First-principles data

According to r2SCAN meta-GGA, Ca₂La₂Ir in P4/mmm has a perceptual lightness L* of 79, a CIELAB a* (+ red, − green) of 0.00, a b* value of 10 and a chroma C* of 10. At the r²SCAN+rVV10 level, In₂SbTe in P4/mmm shows a perceptual lightness L* of 83, a CIELAB a* (+ red, − green) of -3, a b* value of -1 and a chroma C* of 3. At the r2SCAN meta-GGA level, CaNbPd₆ in P4/mmm shows a perceptual lightness L* of 82, a CIELAB a* (+ red, − green) of 0.00, a b* value of 5 and a chroma C* of 5. According to r2SCAN meta-GGA, Ni₂IrSi in P4/mmm has a perceptual lightness L* of 84, a CIELAB a* (+ red, − green) of 0.00, a b* value of 3 and a chroma C* of 3. According to r2SCAN meta-GGA, EuZn₂Ge₂ in I4/mmm has a perceptual lightness L* of 77, a CIELAB a* (+ red, − green) of 2, a b* value of -2 and a chroma C* of 3. According to r2SCAN meta-GGA, CaAg4 in I4/m has a perceptual lightness L* of 89, a CIELAB a* (+ red, − green) of -2, a b* value of 5 and a chroma C* of 6. According to r2SCAN meta-GGA, YZrP₂ in R3̄m has a perceptual lightness L* of 65, a CIELAB a* (+ red, − green) of -1, a b* value of -6 and a chroma C* of 6. At the r2SCAN meta-GGA level, IrSn₃Ge in C2/m shows a perceptual lightness L* of 82, a CIELAB a* (+ red, − green) of 1, a b* value of 0.00 and a chroma C* of 1.